DFT (PBEsol) run on Sn3N4 (#220) finished: shear modulus (VRH average) = 39.50 GPa, VRH Young's modulus = 101.0 GPa, single-crystal elastic constant C11 = 96.98 GPa, single-crystal elastic constant C12 = 65.67 GPa, single-crystal elastic constant C44 = 72.03 GPa [observed: Sn3N4 (γ, spinel, Fd-3m): shear modulus = 64 GPa (nanoindentation)]